Calculations on Zr3C2 (space group P-3m1) with r2SCAN+rVV10 yield a ΔEf of -0.86 eV per atom.
With r²SCAN, we obtain for B3Fe2Mn (space group Cmcm, orthorhombic) a ΔEf of -0.33 eV per atom.
Calculations on BaBeTe2 (space group I-42d, tetragonal) with r2SCAN+rVV10 yield a ΔEf of -1.16 eV per atom.
With HSEsol, we obtain for Ag16Mg7PdSi8Se32 (space group P-42m) a ΔEf of -0.57 eV per atom.
With r²SCAN, we obtain for BaCa2O6 (space group C2/c, monoclinic) a ΔEf of -2.10 eV per atom.
Calculations on BaLaSSbSc2SiTh (space group P4/nmm, tetragonal) with r²SCAN yield a ΔEf of -1.20 eV per atom.
Calculations on Hf5N6Rb (space group P6_3/mmc, hexagonal) with r²SCAN yield a ΔEf of -1.71 eV per atom.
With r2SCAN+U+rVV10, we obtain for EuGe15O48Ti16 (space group R3, rhombohedral) a ΔEf of -2.50 eV per atom.
Calculations on Sc2W7 (space group I4/mmm) with r2SCAN+rVV10 yield a ΔEf of 0.08 eV per atom.
Calculations on Ni18Ta8Zr (space group I4/mmm, tetragonal) with r²SCAN yield a ΔEf of -0.32 eV per atom.
Calculations on β-MgPd3 with r²SCAN yield a ΔEf of -0.47 eV per atom.
With r²SCAN, we obtain for MgZnAl4O8 (space group R-3m) a ΔEf of -3.08 eV per atom.
Calculations on Ce3N3O (space group I-43m, cubic) with r²SCAN yield a ΔEf of -1.93 eV per atom.
Calculations on O5SiW (space group C2/c, monoclinic) with r2SCAN+rVV10 yield a ΔEf of -2.58 eV per atom.
With r2SCAN+rVV10, we obtain for CdO6PdSn2 (space group Cmmm, orthorhombic) a ΔEf of -1.55 eV per atom.
Calculations on BiO16ScSn6 (space group C2/m, monoclinic) with r²SCAN yield a ΔEf of -1.91 eV per atom.